Calculated properties

homogeneous gas-phase protolytic reaction between InCl3 and HBr producing InBrCl2 and HCl / ωB97X-D3(BJ) / d(In–Br) of the new bond in the first product 2.41 angstrom / Mayer bond index for the In-Br bond formed in the first product 1.08 / Hirshfeld atomic charge of indium in product 1 0.63 e / r_H–Cl (new bond in product 2) 1.28 angstrom / Mayer bond order of the new H-Cl bond in the second product 0.99